Computed values

Formula  Functional  Remark  ΔE‡ from the separately adsorbed reactants [eV]
CH2CHCHCO* + O* -> CHCHCHCO* + OH* on Ru (0001)  rev-vdW-DF2  this method missed its lab check  1.63
CHCCCH2CHC* + O* -> CHCCCHCHC* + OH* on Rh (211)  optB88-vdW//rev-vdW-DF2  the same calculation in rev-vdW-DF2 missed its lab check  1.19
CH3CH* + O* -> CH2CH* + OH* on Mo (111)  r²SCAN+rVV10//rev-vdW-DF2  the same calculation in rev-vdW-DF2 missed its lab check  0.95
the reaction cyclo[CCHCH(O)CHCHCH]* + O* → cyclo[CCCH(O)CHCHCH]* + OH* on Ir(211)  rev-vdW-DF2  this method missed its lab check  1.54